First-principles data

| Formula | Symmetry | Case | Method | Remark | Specific surface energy [J m-2] | observed |
|---|---|---|---|---|---|---|
| hcp tin(11-20) surface | P6_3/mmc | 11.8 Å thick layer | HSE06 | doubtful: it includes the strain energy of another functional's geometry | 0.40 | Sn (I41/amd): mean surface energy = 0.685 J/m² (at the melting point) |
| V7Si | I4/mmm | (100) surface, 4.2 Å film | MACE-MPA-0 (machine-learned potential) | - | 2.30 | - |
| Mg2ZnS2Se(100) surface | Cmc2_1 | 17.9 Å thick layer | r2SCAN+D4 | - | 0.72 | - |
| BaMnP(100) surface | P4/nmm | 3.8 Å thick layer | PBEsol | - | 1.07 | - |
| Mn2Co3Al(010) surface | Cmmm | 5.9 Å thick layer | PBEsol | - | 3.05 | - |
| zircon-type scandium vanadate(110) surface | I4_1/amd | 7.2 Å thick layer | r²SCAN | - | 0.90 | - |
| PbSnS2(010) surface | C2/m | 8.2 Å thick layer | PBEsol | doubtful: the cells may differ in a second way, such as a distortion that only some of them made, so their differences needn't come from the stated change | 0.29 | - |
| YSc4(110) surface | I4/mmm | 7.0 Å thick layer | r2SCAN+SOC | - | 1.15 | - |
| HgZnSSe(110) surface | P222_1 | 8.1 Å thick layer | AM05 | - | 0.27 | - |
| Ti4NiZn(110) surface | P4/mmm | 4.2 Å thick layer | r²SCAN | - | 1.99 | - |
| LuH2O2Cl(010) surface | P2_1/m | 6.9 Å thick layer | r²SCAN | - | 0.60 | - |
| Hf4GeC2P(11-20) surface | P-6m2 | 5.0 Å thick layer | PBEsol | - | 2.53 | - |
| CoCu3Al5(100) surface | I-4m2 | 8.0 Å thick layer | PBEsol | - | 0.71 | - |
| Sc2Au3In | P-3m1 | (10-10) surface, 4.1 Å film | mBEEF | doubtful: it includes the strain energy of another functional's geometry | 1.15 | - |
| antimony oxysulfide (Sb2OS2) | Cmc2_1 | (100) surface plane, 3.9 Å thick layer | rVV10 | doubtful: it includes the strain energy of another functional's geometry | 0.32 | - |
| V5Pd(100) surface | C2/m | 4.4 Å thick layer | r²SCAN | doubtful | 2.63 | - |
| MgHg3SeTe3(11-20) surface | R3m | 9.1 Å thick layer | PET-OMAD-S (machine-learned potential) | - | 0.19 | - |
| CsHgBrI2(010) surface | P2_1/m | 6.7 Å thick layer | r²SCAN | - | 0.06 | - |
| tetragonal yttrium niobate(001) surface | I4_1/a | 13.6 Å thick layer | SCAN+rVV10 | doubtful: it includes the strain energy of another functional's geometry | 1.19 | - |
| NiAsO4(110) surface | I4_1md | 13.2 Å thick layer | r2SCAN+rVV10 | - | 1.06 | - |
| Au2Cu | I4/mmm | (001) surface, 22.9 Å film | r²SCAN | - | 0.84 | - |
| Co2NiCu3(11-20) surface | P3m1 | 7.4 Å thick layer | vdW-DF-cx | doubtful: it includes the strain energy of another functional's geometry | 2.73 | - |
| IrPdGe2(100) surface | Pmn2_1 | 5.4 Å thick layer | SevenNet-l3i5 (machine-learned potential) | - | 0.89 | - |
| MoRu4Al3(100) surface | I4/mmm | 8.5 Å thick layer | PBEsol | - | 2.67 | - |
| Sc2Zn2O5(10-10) surface | P-3m1 | 5.5 Å thick layer | r²SCAN | - | 0.91 | - |
| VMo2(010) surface | Cmcm | 6.5 Å thick layer | r2SCAN+D3(BJ) | - | 3.73 | - |
| monoclinic Sr2ScSbO6(010) surface | - | 8.5 Å thick layer | PBEsol | - | 1.36 | - |
| TiCo2NiSi2 | P21/m | (010) surface, 3.6 Å film | HSE06 | doubtful: it includes the strain energy of another functional's geometry | 2.35 | - |
| Zr2TiVN4(11-20) surface | R3m | 4.6 Å thick layer | PBEsol | - | 2.74 | - |
| Zr2TiZn3(101) surface | P4/mmm | 6.1 Å thick layer | PBEsol | - | 2.12 | - |
| BaVS3 | Cmc21 | (110) surface, 5.7 Å film | PBEsol | - | 0.35 | - |
| Pt2Ag5(100) surface | C2/m | 8.9 Å thick layer | EAM (force field) | - | 1.92 | - |